DFT results

Within HSE, the (101) surface of La₃V₂N₆ [I4/mmm] (thickness t = 7.6 Å) (remark: doubtful: it includes the strain energy of another functional's geometry) is found to have a surface energy σ of 1.2 J/m^2.
Pt₄AuCu [P4/mmm] was studied in EAM (force field), where its VRH shear modulus G equals 47.95 GPa, its Young's modulus (Voigt–Reuss–Hill average) equals 133.8 GPa, its single-crystal elastic constant C11 equals 336.1 GPa, its single-crystal elastic constant C12 equals 177.6 GPa, its single-crystal elastic constant C13 equals 191.6 GPa and its single-crystal elastic constant C33 equals 205.9 GPa.
Within HSE, the (001) surface of SrGeN₂ [P2₁/c] (thickness t = 10.5 Å) is found to have a surface energy σ of 1.2 J/m^2.
Within GGA-PBEsol, the (110) surface of IrNi₄Zn₅ [P4/mmm] (thickness t = 6.2 Å) is found to have a mean nearest-neighbour distance of 2.445 angstrom, a film thickness measured between the outermost atomic centers of 4.433 angstrom and a shortest interatomic distance d_min of 2.376 angstrom.